Calculated properties

Ag2CdSnTe3S (Cm) by r2SCAN+rVV10 → lattice thermal conductivity along the most conductive direction at 300 K (BTE, r2SCAN) 0.78 W/(m·K)
ScPd2In2 (P-3m1) by r²SCAN → lowest principal value of ρe-ph at 300 K from the r2SCAN functional 6.36 μΩ cm, resistivity ratio of the least conductive to the most conductive direction at the r2SCAN level 2.19, electrical resistivity due to phonon scattering at 77 K, calculated with Ziman's formula and the r2SCAN functional 1.78 μΩ cm, temperature coefficient of the phonon-limited resistivity at 300 K in r2SCAN 0.354 % per K, electron transport lifetime τtr at 300 K (Drude model, r2SCAN) 21.8 fs, r2SCAN plasma frequency 4.74 eV
Hf3NbAl2C2 (#156) by GGA-PBEsol → cell volume per atom 15.7 Å^3/atom
Tb3Ni4Si4 (#71), (107) surface plane, no spin by r²SCAN → work function Φ 4.00 eV
MnGa2O4 (Fd-3m), temperature: 300 by r2SCAN+U (remark: without scattering by spins) → largest eigenvalue of κ_lat (r2SCAN+U, phonon BTE, T = 300 K) 16.14 W/(m·K), orientation-averaged κph at 300 K with all elements monoisotopic (Boltzmann transport, r2SCAN with a Hubbard U correction) 16.22 W/(m·K), lattice thermal conductivity along the a axis at 300 K from the Boltzmann transport equation with r2SCAN+U 16.14 W/(m·K), lattice contribution to the thermal conductivity along b at 300 K (Peierls–Boltzmann equation, r2SCAN with a Hubbard U correction) 16.14 W/(m·K), phonon thermal conductivity in the c direction at 300 K from the BTE with r2SCAN+U force constants 16.14 W/(m·K)
Zn2TeO5 (#33) by HSE → calculated smallest valence-to-conduction band separation at the same k-point 3.13 eV
CrFe11Si4 (#166) by r²SCAN → cell volume per atom 11.1 Å^3/atom
yuanjiangite (AuSn), (10-12) surface plane by r²SCAN → surface energy 0.66 J m⁻²
HgIn4As4Se (#160) by HSE → enthalpy of formation -0.35 eV per atom
MgZn2S3 (#36) by HSE → enthalpy of formation -1.17 eV per atom
Fe5Al4Si (#123) by r²SCAN → compression modulus 159 GPa
Hg2GeSe4 (#82) by r2SCANh → magnetic moment per atom 0.00 Bohr magnetons per atom
6H-perovskite LiBa3Os2O9 by r2SCAN+DMFT at 600 K, paramagnetic, with an assumed rate for phonons → DMFT resistivity at 600 K 1270 μΩ cm
SrIn2As2 (#194) by HSE → electron Fermi-surface complexity factor calculated with the HSE06 hybrid functional 1, me* (HSE06, lightest direction) 0.02 m₀, maximum eigenvalue of the electron effective mass tensor at the HSE06 level 0.07 m₀, smallest HSE06 direct gap between the first and second conduction bands near the band edge 1.03 eV, assured electron Fermi-surface complexity factor Nv*K* at the HSE06 level 1, assured HSE06 electron DOS effective mass 0.04 m₀
YNi4Ge2 (#136), (211) surface plane, no spin by r²SCAN → surface energy 1.58 J m⁻²
SrMgAg2 (P63/mmc) by r²SCAN → ρ(300 K) for 8 nm × 8 nm wire (r2SCAN, SOC-corrected where applicable) 18.9 μΩ cm, Drude relaxation time at 300 K (r2SCAN, with any spin-orbit correction) 14.3 fs, ρph(77 K) from Ziman's resistivity formula 2.14 μΩ cm, Drude plasma frequency from r2SCAN, SOC-corrected where applicable 5.66 eV, r2SCAN phonon-limited temperature coefficient of resistivity α at 300 K with any correction for spin-orbit coupling 0.348 % per K, ratio of worst-direction to best-direction resistivity in r2SCAN, after any SOC correction 2.02